{"formula": "NbGaSr2O6", "sg": "I4/m, No. 87", "xc": "DFT (r2SCAN)", "D_calc [g cm⁻³]": 5.87, "energy relative to the most stable decomposition products [meV/atom]": -28, "atomisation energy per atom [eV atom⁻¹]": 5.97}
{"formula": "Ruddlesden–Popper Sn2Sr3O7", "sg": "Cmc2_1, No. 36", "xc": "strained cells' levels (r2SCAN, without spin-orbit coupling)", "deformation potential E_def of the valence band [eV]": 2.2}
{"formula": "AlZr4Ge", "sg": "I422, No. 97", "case": "(001) facet", "xc": "DFT (r2SCAN)", "E_surf [J m⁻²]": 1.95}
{"formula": "orthorhombic ZnSnN2", "sg": "Pna21", "xc": "AMSET without the carriers' screening of phonons (r2SCAN's bands fitted to HSE06's, with spin-orbit coupling)", "Fröhlich scattering fraction for electrons in the impurity-free crystal at 300 K [%]": 81, "AMSET peak σS² along the most favourable axis divided by σS² along the least favourable axis at equal n-type doping and 300 K": 1.1, "AMSET power factor at 300 K and optimal electron doping along the most favourable axis [μW/(cm K²)]": 5.4, "σ (AMSET, ne = 10¹⁹ cm⁻³, T = 300 K) [S/cm]": 690, "μe (n = 10¹⁹ cm⁻³, 300 K, AMSET) [cm2/V·s]": 431}
{"formula": "CuSi2P3", "sg": "Cc, No. 9", "case": "(13-3) facet", "xc": "DFT (r2SCAN)", "E_surf [J m⁻²]": 0.97}
{"formula": "Ta3Te2", "sg": "I4/mmm", "xc": "r2SCAN+rVV10", "total magnetic moment per atom [μB/atom]": 0.00}
{"formula": "Ga3AlN4", "sg": "Pm", "xc": "HSE06, with r2SCAN's spin-orbit correction", "calculated photodiode band gap [eV]": 3.72}
{"formula": "Ni2W", "sg": "Immm, No. 71", "xc": "DFT (r2SCAN)", "rms group velocity of electrons at the Fermi energy [10⁵ m/s]": 4.71, "plasma frequency along the a axis [eV]": 6.99, "plasma frequency along the b axis [eV]": 4.75, "c-axis plasma frequency [eV]": 3.70}
{"formula": "ScBiSr2O6", "sg": "P2_1/c, No. 14", "xc": "DFT (r2SCAN)", "cell volume per atom [Å^3/atom]": 13.8}
{"formula": "TiPb3O5", "sg": "P2_1, No. 4", "xc": "hybrid DFT (HSE06)", "calculated min. direct gap [eV]": 3.82, "D_calc [g cm⁻³]": 7.33, "energy relative to the most stable decomposition products [meV/atom]": 19}
{"formula": "Zr7Ba2O16", "sg": "R-3, No. 148", "xc": "r2SCAN+rVV10", "E_f [eV atom⁻¹]": -3.71}
{"formula": "HfMgN2", "sg": "I4_1/amd, No. 141", "xc": "DFT (r2SCAN)", "mh* along the heaviest direction [m₀]": 0.72, "VB1–VB2 splitting at the VBM [eV]": 0.00, "minimum VB1–VB2 splitting over states near the VBM [eV]": 0.00, "splitting between the spin-up and spin-down valence band maxima [eV]": 0.00}